Computed values

Cu2AlBSe4 (I-4) was studied in DFT-r2SCAN, where its bulk elastic modulus equals 83 GPa.